Task: estimate the MACE-MPA-0+D3(BJ) (machine-learned potential) result for orthorhombic silicon dioxide (Pna2₁).
Answer: formation energy -2.99 eV per atom
Measurements on SiO2 (alpha, P3121) find a formation enthalpy of -910.94 kJ/mol, or -3.1471 eV/atom (298 K).

Task: estimate the MACE-MPA-0 (machine-learned potential) result for monoclinic ZnCu₃Ce₂ (Cm).
Answer: bulk modulus 67 GPa